GGA-PBEsol run on Al at the Σ3 (112)[1-10] symmetric tilt grain boundary in fcc Ir, 1.38 solute atoms per nm² (remark: the same calculation in r2SCAN missed its lab check) finished: segregation energy from its most stable site in bulk Ir (negative if bound) (most stable site) = -0.10 eV